Computed values

1. polar orthorhombic (Pca21) HfO<sub>2</sub> with La on 6.25% of the cation sites and compensating vacancies on 1.56% of the O sites, (111) thin film under 0% epitaxial strain, equal biaxial, one Hf<sub>30</sub>La<sub>2</sub>O<sub>63</sub> SQS supercell, single-domain, Cartesian 1 along the longest lattice vector of the polar cell, 3 along +P with fluorite as the zero of polarization: DFT (r2SCAN) (remark: not checked against measurements) elastic constant C44 90 GPa, elastic constant C55 78 GPa, elastic constant C66 115 GPa
2. the gas-phase ion-pair formation e⁻ + AlBr3(C2H4) → AlBr2(C2H4)⁺ + Br⁻ + e⁻: CCSD(T)//ωB97X-D3(BJ) (remark: not checked against measurements) thermochemical threshold energy at 0 K 7.46 eV
3. bare monoclinic-phase HfO<sub>2</sub> (-111) substrate, surface O atom (bonded to 3 Hf, and to Hf of the adsorbate; 0.4 Å below the adsorbate-free surface's top heavy atom) beside intact adsorbed Hf(NMe2)4, 0.76 nm⁻² coverage: HSE06 ΔSCF on r²SCAN+rVV10 geometries (remark: its lab check passed, but had no case like this) core-level O 1s binding energy (from the vacuum level of the adsorbate-free surface, calibrated to one measured line) 535.29 eV, core-level O 1s binding-energy shift (relative to the substrate's own line) -0.19 eV
4. amorphous InGaZnO<sub>4</sub> generated with a cooling rate of 270 K/ps, O atom (bonded to 2 Ga and 1 Zn; 2.28 Å from the defect) at an O vacancy (charge +2; the missing O was bonded to 1 In, 1 Ga and 1 Zn; nearest metals Ga at 1.7 Å, Zn at 2.4 Å, In at 2.9 Å, Zn at 3.1 Å and In at 3.6 Å): HSE06 on r²SCAN geometries (remark: such values missed their lab check; a learned potential made the glass; the structure isn't a minimum in HSE06) quadrupole coupling C_Q of ¹⁷O -6.51 MHz
5. Sn-doped 4H-SiC (P6₃mc, 1.3×10²¹ cm⁻³, 2.78% of C sites substituted), charge-neutral periodic doping, hexagonal site bonded to 4 silicon atoms, cell fixed to the undoped r2SCAN lattice, dopant site symmetry 3m, no spin-orbit interaction: DFT (r2SCAN) (remark: not checked against measurements; another form is close in energy, and other methods may prefer it; the valence band edge is ill-defined) calculated mean energy of the Sn p level in the gap (above the valence band edge) 0.69 eV, calculated bottom of the Sn p level in the gap (above the valence band edge) 0.10 eV, calculated top of the Sn p level in the gap (above the valence band edge) 1.35 eV, filling of the Sn p level in the gap 100 %, share on Sn of the Sn p level in the gap 33 %
6. In-Ga-Zn oxide (amorphous, 1:1:2 metal atomic ratio), In atom (neighbours O at 2.03, 2.05, 2.06, 2.17 and 2.37 Å; nearest metal Zn at 3.23 Å; 3.92 Å from the defect) at an O vacancy (charge +1; the missing O was bonded to 1 In, 1 Ga and 2 Zn; nearest metals Zn at 2.2 Å, Ga at 2.3 Å, In at 2.5 Å, Zn at 2.7 Å and Zn at 2.9 Å): HSE06 on r²SCAN geometries (remark: a learned potential made the glass; this form is never the stable one in HSE06) net s spin on the atom (in its PAW sphere) 0.002 electrons, net p spin on the atom (in its PAW sphere) -0.001 electrons, net d spin on the atom (in its PAW sphere) 0.001 electrons
7. In-Ga-Zn oxide (amorphous, 2:1:1 metal atomic ratio), O atom (bonded to 1 In and 2 Ga; 3.23 Å from the defect) at interstitial H (charge -1; as H on metal; nearest metals Ga at 1.7 Å, Ga at 1.7 Å, Ga at 2.8 Å, Ga at 3.1 Å and Zn at 3.3 Å): HSE06 on r²SCAN geometries (remark: such values missed their lab check; a learned potential made the glass; usually not the lowest form at this charge) quadrupole coupling C_Q of ¹⁷O 5.55 MHz
8. dissociation of adsorbed NO into adsorbed N and O on Mo(110): harmonic transition-state theory on rev-vdW-DF2 (remark: this method missed its lab check on barriers; no saddle was found on the path) log10 of the forward rate constant in s⁻¹ (200 °C) 13.0, log10 of the forward rate constant in s⁻¹ (300 °C) 13.1, log10 of the forward rate constant in s⁻¹ (400 °C) 13.1, log10 of the backward rate constant in s⁻¹ (300 °C, per site at unit coverages) -14.5
9. an O vacancy in amorphous In2O3, 180-atom sample no. 6: hybrid DFT (HSE06) (remark: a learned potential made the glass; not checked against measurements; the RPA puts such levels lower in energy; corrected for the glass's own relaxation) transition level below conduction band (+2/0, between each charge's most stable site) -0.60 eV
10. the gas-phase dissociation InMe(NMe2)2⁺ → InMe(NMe2)⁺ + NMe2: ωB97M-V//ωB97X-D3(BJ) (remark: not checked against measurements) dissociation energy at 0 K 1.64 eV
11. rutile TiO<sub>2</sub> with 2 Ti replaced by Al and 1 oxygen vacancy in a supercell of 16 formula units, lowest arrangement found, (101) film strained 50% of the way to the lattice of SnO2, space group P1, the ideal rutile cell's axes, single domain at 0 K and fixed strain: DFT (PBEsol) (remark: the same calculation in r2SCAN+rVV10 missed its lab check; the rutile cell can't hold a distortion that may lower it; for one orientation of the dopants; the cell is polar, so this may be a frozen ferroelectric's response; undoped rutile TiO2 comes out much too soft) lowest principal static permittivity 52.0, middle principal static permittivity 105, highest principal static permittivity 151
12. CHOH adsorbate on Ru(0001) precovered with ethylcyclopentadienyl at an areal density of 1.9 nm⁻², supercell area of 1.59 nm²: optB88-vdW//rev-vdW-DF2 (remark: the same calculation in rev-vdW-DF2 missed its lab check on clean surfaces; an adsorbed state may be short-lived) formation energy (against CH4(g), H2O(g) and H2(g)) 1.26 eV